Computed values

According to r²SCAN, Mg4IrAg3 (P4/mmm) has an absorption cross section per unit volume of a small sphere in water from 400 to 700 nm of 18 μm²/μm³ and an absorption cross section per unit volume of a small sphere in water from 700 to 1350 nm of 3.2 μm²/μm³.
According to r²SCAN, Sr3Au3Ga8 (C2/m) has an average Bader volume of Sr of 18.0 Å^3, an average Bader volume of Au of 27.0 Å^3 and an average Bader volume of Ga of 19.5 Å^3.
At the r²SCAN level, Ga3Al5 (Fmmm) shows a width of the hyperbolic frequency range of 0.00 eV and an average imaginary part of the interband relative permittivity (800–2500 nm) of 49.
At the r²SCAN level, CaAu2In (P63/mmc) shows an incompressibility of 77 GPa.
At the r²SCAN+rVV10 level, Cs2RbLuCl6 (Fm-3m) shows an electron band mass of 0.43 mₑ.
According to r²SCAN+rVV10, Ba4BiAs2 (I-42d) has an unscreened Drude ħω_p of 1.47 eV, a minimum unscreened plasma energy over polarizations of 1.40 eV, a lowest volume plasmon energy E_p of 10.19 eV, a solar absorptance at zero transmittance of 71 %, a fraction of daylight transmitted by a 10-nm-thick film of 46 % and a width of the hyperbolic frequency range of 0.00 eV.
According to r²SCAN+U, MgMn2(PO4)2 (P1) has a Mg-site V_zz of 0.84 ×10²¹ V/m², an EFG asymmetry parameter η at the Mg site of 0.81, a magnitude of e²qQ/h at the Mg site of 4.06 MHz and a frequency of the uppermost Mg NQR line of 1.11 MHz.
According to r²SCAN, Hg6Si2O7 (C2/m) has an electron band mass of 0.88 mₑ.
At the r²SCAN+rVV10 level, RbCe2SbS8 (Cm) shows an electron band mass of 25.00 mₑ.
According to HSE, NiIrAsO6 (P-31c) has a theoretical smallest direct gap of 0.57 eV.
At the r²SCAN+rVV10 level, Cs2Sr2AsP (P4mm) shows an energy separation between the two highest valence bands of 0.01 eV.
According to r²SCAN, Ti2V3Si4 (P21/c) has an absorption cross section per unit volume of a small sphere in water from 400 to 700 nm of 15 μm²/μm³ and an absorption cross section per unit volume of a small sphere in water from 700 to 1350 nm of 5.5 μm²/μm³.
At the r²SCAN+U level, AmVSiO5 (P-1) shows an electron band mass of 12.00 mₑ.
At the r²SCAN level, MnNiCuAl (F-43m) shows an average Bader volume of Mn of 11.2 Å^3, an average Bader volume of Ni of 16.1 Å^3, an average Bader volume of Cu of 15.0 Å^3 and an average Bader volume of Al of 7.2 Å^3.
According to r²SCAN+rVV10, La5Se7 (C2/m) has a resistivity–mean free path product along the worst axis of 284 ×10⁻¹⁶ Ω m².
At the r²SCAN level, La3CrC3 (Cmcm) shows a volume of 19 Å^3/atom.
According to r²SCAN, TlAg5F6 (C2/m) has a convex hull distance ΔE_hull of 33 meV atom⁻¹, an energy of cohesion of 3.08 eV atom⁻¹, a mass density of 7.76 g/cc and a SOC-corrected formation energy of -1.254 eV atom⁻¹.
At the r²SCAN+rVV10 level, Ca(HSeO4)2·H2O (P21/c) shows an elastic stiffness constant C11 of 77.1 GPa, an elastic stiffness constant C12 of 14.9 GPa, an elastic stiffness constant C13 of 30.5 GPa, an elastic stiffness constant C22 of 60.0 GPa, an elastic stiffness constant C23 of 17.9 GPa and an elastic stiffness constant C33 of 93.0 GPa.
According to r²SCAN+rVV10, U2O2IBr (P4mm) has a mass density of 8.72 g/cc.
According to r²SCAN, Pd6CuIn5 (Immm) has a ħω_p of 6.80 eV, an rms band velocity at the Fermi level of 9.28 ×10⁵ m/s, a ρλ of 10.2 ×10⁻¹⁶ Ω m², a minimum plasma frequency of 6.48 eV, a highest plasma frequency ω_p in any direction of 7.11 eV and a ρ × λ (best axis) of 9.51 ×10⁻¹⁶ Ω m².
According to r²SCAN, La3Pd4 (Cmcm) has a volume of 24 Å^3/atom.
At the r²SCAN level, SrScHfPt2 (I-4m2) shows a Sc 3d electron count per atom (filled states) of 1.9, an occupied Sc 3d band centre relative to E_F of -2.30 eV, a Hf 5d electron count per atom (filled states) of 3.1, an occupied Hf 5d band centre relative to E_F of -2.39 eV, a Pt 5d electron count per atom (filled states) of 9.0 and an occupied Pt 5d band centre relative to E_F of -3.97 eV.
According to r²SCAN, PrPtSn (Pnma) has an average Bader volume of Pr of 20.7 Å^3, an average Bader volume of Pt of 27.4 Å^3 and an average Bader volume of Sn of 22.6 Å^3.
At the r²SCAN+U+rVV10 level, K3Mn2Cl9 (C2/c) shows a volume of 26 Å^3/atom.
At the r²SCAN level, CaZnSn (P63/mmc) shows an imaginary dielectric function ε_2 (interband only) at 3 eV of 9.8 and an imaginary dielectric function ε_2 (interband only) at 5 eV of 5.8.
According to r²SCAN, Nb2RuAu (P4/mmm) has an absorption cross section per unit volume of a small sphere in water from 400 to 700 nm of 11 μm²/μm³ and an absorption cross section per unit volume of a small sphere in water from 700 to 1350 nm of 3.4 μm²/μm³.
According to r²SCAN+rVV10 shifted to the HSE06 gap, Rb2NaCdCl5 (Cmc21) has a long-wavelength index of refraction of 1.66, an ε_∞ of 2.74, an index of refraction at 589 nm of 1.68, a zero-frequency electronic birefringence Δn(0) of 0.026, a birefringence at 589 nm of 0.028 and an Abbe number of 42.
According to r²SCAN, Sc4PdAl12 (Im-3m) has a mean Bader charge on scandium atoms of 1.36 e, a mean Bader charge on palladium atoms of -3.39 e and a mean Bader charge on aluminum atoms of -0.17 e.
At the r²SCAN+U level, CuNiV4O12 (C2) shows a J_s of 0.15 T.
At the r²SCAN+rVV10 level, K2RhBr2Cl4 (I4/mmm) shows a magnitude of e²qQ/h at the Cl site of 38.9 MHz and a frequency of the uppermost Cl NQR line of 19.5 MHz.
According to r²SCAN, Cr19S30 (P-1) has a theoretical VBM–CBM gap of 0.0 eV.
At the r²SCAN level, Sc4SeS3 (P63/mmc) shows an unscreened Drude ħω_p of 2.92 eV, a minimum unscreened plasma energy over polarizations of 2.16 eV, a lowest volume plasmon energy E_p of 2.72 eV, a width of the transparent window on the high-energy side of the plasmon of 0.00 eV, a negative of the ratio of the real to the imaginary part of the permittivity at 633 nm of 2.1 and a solar absorptance at zero transmittance of 35 %.